Calculated properties

Task: estimate the r2SCAN meta-GGA result for the (101̄2) face of ZrCuGa in P6₃/mmc, hexagonal (CuGa termination above 2 Zr).
Answer: WF 3.92 eV

Task: estimate the r2SCAN meta-GGA result for the (101̄1) face of ScZn₂ in P6₃/mmc, hexagonal (ScZn termination above Zn).
Answer: WF 3.82 eV